Computed values

## titanium disulphide (TiS2), atomically thin sheet
PBE+rVV10L results
ionization potential (IP): 6.78 eV

## TiTaAl2 (Pmmm, No. 47), under an applied pressure of 1.5 GPa
WC results
calculated Eg: 0.00 eV

## NaCl-type stannous sulfide
vdW-DF-cx results
longitudinal acoustic velocity (polycrystalline average): 4.674 km s⁻¹
vt (polycrystal): 2.627 km s⁻¹
Debye temperature derived from elastic moduli: 299.6 K
measured: SnS (Pnma): longitudinal speed of sound = 3715 m/s (ultrasonic pulse echo), transverse speed of sound = 1.701 km/s (ultrasonic pulse echo); SnS (orthorhombic, Pnma): Debye temperature = 270 K (80 K)

## Janus SnSSe (P3m1)
r2SCAN+D3(BJ) results
bulk modulus B0: 34 GPa

## antifluorite dipotassium telluride, +2.25% [001]/[110] shear strain
B3PW91 results
calculated Eg^dir: 3.672 eV

## ordered W0.75Mo0.25S2 (Imm2, No. 44), +0.75% [100]/[010] shear strain
GFN1-xTB (tight binding) results
remark: doubtful
CBM effective mass: 0.88 m_e

## NaLiNb2O6 (R3)
HSE06@PBE results
calculated Eg^dir: 5.106 eV

## PtNi3Si4 (Pm, No. 6), uniaxial strain ∥ [010]: +3%
DFT (PBE) results
volume: 13.1 Å^3/atom